According to r²SCAN, K2ZrWO6 (P4/mmm) has an electronic DOS in a window of about ±0.2 eV centered on the Fermi energy of 0.088 states/eV per atom.
At the GGA-PBEsol level, HfSi4TaZr2 (Pmmm, No. 47) (at 1.5 gigapascals) shows an electronic DOS in a window of about ±0.2 eV centered on the Fermi energy of 0.494 states/eV per atom.
At the r²SCAN level, Hf2Pd (I4/mmm, No. 139) shows an electronic DOS in a window of about ±0.2 eV centered on the Fermi energy of 0.579 states/eV per atom and a mean carrier speed at the Fermi energy of 5.012 10⁵ m/s.
At the LDA level, HfTa2 (Fd-3m, No. 227) shows an electronic DOS in a window of about ±0.2 eV centered on the Fermi energy of 2.155 states/eV per atom.
According to GGA-PBEsol, Ni2RuSi (Fm-3m, No. 225) (using the RuNi2Ge cell parameters) has an electronic DOS in a window of about ±0.2 eV centered on the Fermi energy of 1.352 states/eV per atom, a mean carrier speed at the Fermi energy of 1.627 10⁵ m/s and a maximum local spin moment of 0.000 Bohr magnetons.
At the r²SCAN level, AgBr2Hg (R3m, No. 160) shows an electronic DOS in a window of about ±0.2 eV centered on the Fermi energy of 0.657 states/eV per atom and a mean carrier speed at the Fermi energy of 2.362 10⁵ m/s.
According to LDA, LaPtSn (P-62m) (remark: doubtful) has an electronic DOS in a window of about ±0.2 eV centered on the Fermi energy of 0.322 states/eV per atom.
According to r²SCAN, AgRu (P4/mmm, No. 123) (using the RuIr cell parameters) has an electronic DOS in a window of about ±0.2 eV centered on the Fermi energy of 1.421 states/eV per atom and a mean carrier speed at the Fermi energy of 3.433 10⁵ m/s.